At the HSE06 level, a neutral missing palladium atom (VPd) (site 1 of 5) in AgCrPd$_{14}$ (P4/mmm) (32 atoms per supercell, pure elements as reference) (remark: doubtful: it includes the strain energy of another functional's geometry) shows a formation energy E$_{f}$ of 1.13 eV.
According to HSE06, a neutral missing chlorine atom (VCl) in CaClInO$_{2}$ (C2/m) (30 atoms per supercell, pure elements as reference) (remark: doubtful: it includes the strain energy of another functional's geometry) has a formation energy E$_{f}$ of 4.22 eV.